DFT results

adsorbate-free Si(001)-(2x1), band of the antisymmetric deformation of CH3 bonded to Ge (2 modes per cell) at the reacting site after the step GeH3CH3(g) → GeH2CH3* + H* (at the two atoms of one dimer (bare Si and bare Si)), 2.4 nm² surface cell / PBEsol (remark: not checked against measurements; the product may have lower forms) / I$_{IR}$ per cell (E ⊥ surface): 4.6 km/mol
Q³ α-cristobalite SiO$_{2}$(101) surface (4.9 SiOH nm⁻²), band of the bend of OH bonded to Si (mixed with the Si-O stretch of OH bonded to Si; the 2nd highest in wavenumber of 3 such; one mode per cell) at the reacting site before the step Sn-O-H* + HfCl4 → Sn-O-HfCl3* + HCl (earlier: SnCl4 binds at O-H and loses Cl as HCl, then H2O replaces the grafted group's Cl with OH, releasing HCl (three times)), 1.6 nm² surface cell / rev-vdW-DF2 (remark: not checked against measurements) / I$_{IR}$ per cell (E ⊥ surface): 6.1 km/mol
amorphous InGaZnO$_{4}$ with 6.9 OH/nm², band of the bend of OH bonded to Ga and In (mixed with the bend of OH bonded to two Zn; the 3rd highest in wavenumber of 4 such; one mode per cell) at the reacting site after the step O-H* + O-WF5* → (O)2WF4* + HF (earlier: WF6 binds at O-H and loses F as HF), 1.2 nm² surface cell / rev-vdW-DF2 (remark: not checked against measurements; one small patch, and a learned potential made the glass; the product may have lower forms) / I$_{IR}$ per cell (E ⊥ surface): 4.5 km/mol
β-Si$_{3}$N$_{4}$(0001) with NH$_{2}$ and NH coverages of 6.0 and 6.0 nm⁻², band of the C-C stretch of CH2 bonded to C and Si (mixed with the rock of CH3 bonded to C; C-C stretch of CH3 bonded to C; the lower in wavenumber of 2 such; one mode per cell) at the reacting site after the step N-H* + Si(nPr)Cl3 → N-Si(nPr)Cl2* + HCl, 1.5 nm² surface cell / PBEsol (remark: not checked against measurements; the product may have lower forms; rough, from few k-points) / IR band intensity per simulation cell (sum over both field directions parallel to the surface): 23 km/mol
hydroxylated m-HfO$_{2}$(-111) surface (OH coverage: 2.3 nm⁻² terminal, 2.3 nm⁻² bridging), band of the C-C stretch of CH3 bonded to C (2 modes per cell) at the reacting site after the step O-H* + AlEt3 → O-AlEt2* + C2H6, 1.3 nm² surface cell / r2SCAN+rVV10 (remark: not checked against measurements; the product may have lower forms) / I$_{IR}$ per cell (E ⊥ surface): 3.9 km/mol
bare α-Al2O3(0001), band of the rock of CH3 bonded to Si (the 3rd highest in wavenumber of 3 such; one mode per cell) at the reacting site after the step SiMe3(NMe2) → SiMe3* + NMe2*, 1.4 nm² cell / rev-vdW-DF2 (remark: not checked against measurements; other bonds also changed, which the equation doesn't show; the product may have lower forms) / I$_{IR}$ per cell (E ⊥ surface): 0.0 km/mol
uncovered (110) face of molybdenum, band of the umbrella of CH3 bonded to O (one mode per cell) at the reacting site before the step OMe* → H2C=O* + H* (earlier: OMe is adsorbed alone), 1.1 nm² surface cell / r2SCAN+rVV10 (remark: not checked against measurements) / I$_{IR}$ per cell (E ⊥ surface): 3.9 km/mol